| Formula | Space group | System | Method | Remark | Result |
|---|---|---|---|---|---|
| orthorhombic SnO | Pmmn | biaxially strained by -1.6% in the (100) plane | MS2 | doubtful | DOS within ~0.4 eV of EF 0.054 states/eV per atom |
| quaternary Heusler VFeCoSi | - | Co_Fe^{×} defect, 32-atom host supercell | PW91 | - | DOS within ~0.4 eV of EF 0.625 states/eV per atom; DOS spin polarization near EF 61.94 %; net spin magnetisation per cell 16.49 μ_B; maximum local spin moment 1.069 μ_B |
| 4H-Ag | - | Vac_Ag^{×} defect (site 2 of 2), 36-atom host supercell | SCC-DFTB (tight binding) | - | DOS within ~0.4 eV of EF 0.347 states/eV per atom |
| tetragonal TiSb2 | I4/mcm | Sn_Sb defect, sublattice concentration 1/16 | GGA-PBEsol | doubtful: the average over energy may be far from the value at the Fermi level itself, and can even change the other way | DOS within ~0.4 eV of EF 0.439 states/eV per atom |
| HfZr2N3 | I4/mmm | - | r²SCAN | - | DOS within ~0.4 eV of EF 0.285 states/eV per atom |
| Ge3C | P3m1 | Ga substituting for Ge (next to 4 Ge), 1 in 27 | DFT-LDA | - | DOS within ~0.4 eV of EF 0.213 states/eV per atom |
| tetragonal LiCu2P2 | I4/mmm | Cu_P^{×} defect, 25-atom host supercell | vdW-DF-C09 | - | DOS within ~0.4 eV of EF 0.261 states/eV per atom |
| hexagonal AuAg4In3 | P-6m2 | - | r2SCAN+SOC | - | DOS within ~0.4 eV of EF 0.300 states/eV per atom |
| hexagonal ZrBr3 | P63/mcm | I_Br defect, 5.56% I substitution | PW91 | doubtful | DOS within ~0.4 eV of EF 0.297 states/eV per atom |
| tetragonal MgPd6Au | P4/mmm | Ag_Pd defect (next to 4 Au and 8 Pd), sublattice concentration 1/24 | GGA-PBEsol | - | DOS within ~0.4 eV of EF 0.844 states/eV per atom |
| tetragonal Ag6InSn | P4/mmm | Vac_In^{×} defect, 32-atom host supercell | GGA-PBE | doubtful | DOS within ~0.4 eV of EF 0.275 states/eV per atom |
| Ta3W4Mo | Pmm2 | - | GGA-PBEsol | - | DOS within ~0.4 eV of EF 0.767 states/eV per atom |